At the PBE level, the (110) CsCl-type RuSi surface in Pm-3m (t_film = 8.2 Å) (remark: doubtful: it includes the strain energy of another functional's geometry) shows a surface energy of 1.6 J/m2.
At the PW91 level, the (11-20) ordered Cd0.5Zn0.5Te surface in R3m (t_film = 6.8 Å) (remark: doubtful: it includes the strain energy of another functional's geometry) shows a surface energy of 0.2 J/m2.
At the WC level, the (101) φ-AgIn2 surface (t_film = 4.5 Å) (remark: doubtful: it includes the strain energy of another functional's geometry) shows a surface energy of 0.8 J/m2.
At the r2SCAN level, the (010) ordered Pt2Ge0.5Si0.5 surface in C2/m (t_film = 8.0 Å) (remark: doubtful: it includes the strain energy of another functional's geometry) shows a surface energy of 1.6 J/m2.
According to LDA, the (001) rock-salt LaTe surface (t_film = 9.7 Å) (remark: doubtful: it includes the strain energy of another functional's geometry) has a surface energy of 0.6 J/m2.
According to LDA, the (010) ordered Mo0.5W0.5Si2 surface in Cmmm (t_film = 11.7 Å) (remark: doubtful: it includes the strain energy of another functional's geometry) has a surface energy of 2.9 J/m2.
At the PBEsol level, the (100) Co4Pt2Ni surface in C2/m (t_film = 12.7 Å) shows a surface energy of 2.4 J/m2.
At the PET-OMat-S (machine-learned potential) level, the (11-20) NiAl3 surface in R-3m (t_film = 5.7 Å) shows a surface energy of 1.2 J/m2.
At the PET-OMat-S (machine-learned potential) level, the (100) FeCoNi surface in I4mm (t_film = 6.1 Å) shows a surface energy of 2.4 J/m2.
According to MACE-MPA-0 (machine-learned potential), the (11-20) In2AlSbAs2 surface in P3m1 (t_film = 8.7 Å) has a surface energy of 0.4 J/m2.
At the PBEsol level, the (11-20) surface of TiWCP in R3m (9.4 Å film) shows a surface energy of 2.4 J/m2.
At the PBE level, the (10-11) T2-MgAl2C2 surface (t_film = 7.9 Å) shows a surface energy of 1.4 J/m2.
According to PBE, the (10-11) AuAg2 surface in P-3m1 (t_film = 7.2 Å) has a surface energy of 0.7 J/m2.
At the r2SCAN level, the (110) ordered Sc0.5Al0.5N surface in P4/mmm (t_film = 8.6 Å) shows a surface energy of 1.1 J/m2.
At the PET-OMat-S (machine-learned potential) level, the (010) Mo4Ag surface in Fmmm (t_film = 4.4 Å) shows a surface energy of 2.0 J/m2.
According to MACE-MPA-0 (machine-learned potential), the (110) surface of TiVGe4 in F222 (8.5 Å film) has a surface energy of 1.6 J/m2.
At the PET-OMat-S (machine-learned potential) level, the (11-20) surface of GaAlSbAs in R3m (8.3 Å film) shows a surface energy of 0.5 J/m2.
According to SevenNet-0+D3(BJ) (machine-learned potential), the (11-20) CdInAlO4 surface in R3m (t_film = 6.7 Å) has a surface energy of 1.0 J/m2.
According to SevenNet-0 (machine-learned potential), the (110) Ni2ZnGa surface in P4/mmm (t_film = 6.1 Å) has a surface energy of 1.2 J/m2.
According to r2SCAN+SOC, the (11-20) KYF4 surface in R-3m (t_film = 6.0 Å) has a surface energy of 0.5 J/m2.
At the PBE level, the (010) ordered Ta0.5Nb0.5P2 surface in Cm (t_film = 4.9 Å) (remark: doubtful: it includes the strain energy of another functional's geometry) shows a surface energy of 2.0 J/m2.
At the PET-MAD-S 1.6 (machine-learned potential) level, the (110) surface of rock-salt CaO in Fm-3m (6.8 Å film) shows a surface energy of 1.6 J/m2. Experimentally, CaO (Fm-3m) has a mean surface energy of 1.31 J/m² (298 K, surface enthalpy).
According to revPBE, the (100) HInO2 surface in Pmn2_1 (t_film = 6.6 Å) (remark: doubtful: it includes the strain energy of another functional's geometry) has a surface energy of 1.0 J/m2.
At the PBEsol+SOC level, the (10-11) t-Te surface (t_film = 9.5 Å) (remark: doubtful: it includes the strain energy of another functional's geometry) shows a surface energy of 0.2 J/m2.
At the optB86b-vdW level, the (11-20) Sn3SSeTe surface in P3m1 (t_film = 8.5 Å) (remark: doubtful: it includes the strain energy of another functional's geometry) shows a surface energy of 0.4 J/m2.
According to optB88-vdW, the (001) rock-salt ScN surface (t_film = 18.1 Å) (remark: doubtful: it includes the strain energy of another functional's geometry) has a surface energy of 1.5 J/m2.
According to PBEsol, the (11-20) InGaNAs surface in P3m1 (t_film = 3.8 Å) has a surface energy of 0.5 J/m2.
According to PBE, the (110) beta-GaN surface (t_film = 9.7 Å) has a surface energy of 1.7 J/m2.
According to MACE-MPA-0+D3(BJ) (machine-learned potential), the (11-20) MgZnPI surface in P3m1 (t_film = 6.4 Å) has a surface energy of 0.5 J/m2.
At the PBEsol level, the (010) WMoGeSi3 surface in Amm2 (t_film = 6.9 Å) shows a surface energy of 2.3 J/m2.
At the PBEsol level, the (100) surface of CoCu2 in I4/mmm (4.9 Å film) shows a surface energy of 2.1 J/m2.
At the LDA level, the (100) α-cristobalite SiO2 surface in P4_12_12 (t_film = 10.1 Å) (remark: doubtful: it includes the strain energy of another functional's geometry) shows a surface energy of 2.2 J/m2. Measurements on SiO2 (phase not stated) find a mean surface energy of 0.307 J/m² (silica).